First-principles data

Mn2Rh2O7 (Fd-3m)
functional: r2SCAN+U
ε2^inter(3 eV): 1.3
ε2^inter(5 eV): 6.8

tetragonal CdZnSe2 (P-4m2)
functional: r2SCAN+rVV10
average electron effective mass: 0.12 m₀

monoclinic Ba3Sn2N2 (P2_1/m)
functional: r2SCAN+rVV10
plasma energy: 2.03 eV
rms Fermi velocity ⟨v_F²⟩^(1/2): 4.98 ×10⁵ m/s
bulk resistivity × electron mean free path: 59.9 ×10⁻¹⁶ Ω m²
lowest free-carrier plasma energy: 0.51 eV
maximum plasma energy ħω_p: 3.41 eV
product of bulk resistivity and mean free path (ρ0λ) along the optimal axis: 21.2 ×10⁻¹⁶ Ω m²

Rb2NaReO4 (I-4)
functional: r²SCAN
mean atoms-in-molecules (AIM) basin volume for Rb: 25.1 Å^3
mean atoms-in-molecules (AIM) basin volume for Na: 9.4 Å^3
mean atoms-in-molecules (AIM) basin volume for Re: 17.7 Å^3
mean atoms-in-molecules (AIM) basin volume for O: 17.8 Å^3